Simulation summary

Formula  Case  Functional  Remark  Eb(solute–V_Ni), neighbouring pair, positive for attraction [eV]
Ga substituted at the Ni position in non-crystalline Ni55W45  averaged over sites  RPBE on r2SCAN geometries  not checked against measurements; a learned potential made the glass; only 2 sites gave a value; sites were chosen for an easy hop of the host's atom  0.03